Calculated properties

At the r2SCAN+rVV10 level, Ca2Ga2O5 (Ima2) shows an electron effective mass of 0.34 m₀.